DFT results

Formula, Symmetry, Method, Result
TlGaF4, P4/mmm, TASK, directionally averaged hole effective mass (harmonic mean) 1.228 mₑ
Ba3Ga2O6, I4/mmm, PBEsol, directionally averaged hole effective mass (harmonic mean) 1.151 mₑ; Voigt–Reuss–Hill shear modulus 48.04 GPa; VRH-averaged elastic modulus E 125.5 GPa; elastic stiffness coefficient c11 155.2 GPa; elastic stiffness coefficient c12 116.1 GPa